## CaMgPF [P4/nmm]
r2SCAN+rVV10 results
enthalpy of formation: -2.25 eV atom⁻¹

## trigonal ordered In2.5Al0.5N2P [P3m1], under uniaxial strain of +1% in the [11-20] direction
PET-OMat-S (machine-learned potential) results
atomic volume: 18.2 Å^3/atom

## Cs2TaBr6 [P-3m1]
LDA results
enthalpy of formation: -1.81 eV atom⁻¹

## tetragonal Ta2Au3 [I4/mmm], under uniaxial strain of +1% in the [100] direction
PET-OMAD-S (machine-learned potential) results
E(ε) − E(0): 0.502 meV/atom
σ_uniaxial (tensile > 0): 1.024 GPa

## BaSrBi4O12 [C2/m], +0.8% biaxial strain in the (001) plane
r2SCAN results
d_max from Bi to its first coordination shell: 2.144 angstrom
relative change in the (001) interplanar spacing: -0.887 %

## cubic RuNiPtGa [F-43m]
WC results
mean density of states in a window of roughly ±0.2 eV centred on EF: 1.453 states/eV per atom
average electron speed at the Fermi level: 1.662 10⁵ m/s

## monoclinic Au2GeO3 [Cc]
r2SCAN results
average distance from the Au site to its first coordination shell: 2.246 angstrom

## wurtzite ZnTe [P6_3mc], under uniaxial strain of +2% in the [11-20] direction
Stillinger-Weber (force field) results
E(ε) − E(0): 2.063 meV/atom
σ_uniaxial (tensile > 0): 1.222 GPa